Ir2Ge3 [R-3c]
functional: DFT-r2SCAN
volume per atom: 18 Å^3/atom

Th$_5$RuSb$_3$ [P6$_3$/mcm], (21-30)-oriented surface
functional: r²SCAN+rVV10
surface energy per unit area: 1.2 J/m^2

Ca$_2$MoO$_4$ [Pbca]
functional: r²SCAN+U
maximum local magnetic moment: 1.06 Bohr magnetons
J$_s$: 0.00 T
ferromagnetic stabilization energy relative to the lowest competing magnetic order: -43 meV per magnetic atom

VRu$_{15}$ [P-6m2], non-spin-polarized
functional: DFT-r2SCAN
volume per atom: 13 Å^3/atom

Fe$_6$Ga$_2$B [P-62m]
functional: DFT-r2SCAN
total magnetic moment per atom: 1.7 μB per atom

Mg$_3$WN$_4$ [Pmn2$_1$]
functional: DFT-r2SCAN
mass per unit volume: 5.05 g/cm^3
signed distance to the hull of all other phases (positive above): -153 meV atom⁻¹
energy of cohesion: 5.11 eV atom⁻¹

Hf$_2$Ir [Fd-3m]
functional: DFT-r2SCAN
total magnetic moment per atom: 0.0 μB per atom

Sb4Se2S [R-3m]
functional: r²SCAN+D4
total magnetic moment per atom: 0.0 μB per atom

Sc$_4$RhIn$_3$ [P4/mmm]
functional: revTPSS
E$_f$: -0.6 eV atom⁻¹

Ta$_3$Ga$_2$ [P4$_1$32], (110)-oriented surface, slab: large
functional: the study of adsorption in BEEF-vdW (on RPBE's structures)
standard deviation of the hydrogen adsorption energy over the BEEF-vdW ensemble: 0.13 eV

Pr$_2$AsSe [R-3m], non-spin-polarized
functional: DFT-r2SCAN
E$_f$: -2.0 eV atom⁻¹

Sc$_2$CS [R-3m]
functional: r²SCAN+rVV10
E$_f$: -1.6 eV atom⁻¹

ZrNBr [Pmmn], start: HSE06
functional: GW (G0W0@HSE06)
theoretical band gap: 3.4 eV

Ba$_6$Ca$_7$ [R-3m]
functional: DFT-PBEsol
volume per atom: 51 Å^3/atom

Sn$_6$SiO$_8$ [F-43m]
functional: DFT-HSE06
theoretical band gap: 2.2 eV

HfTaPd6 [P4/mmm]
functional: DFT-r2SCAN
volume per atom: 16 Å^3/atom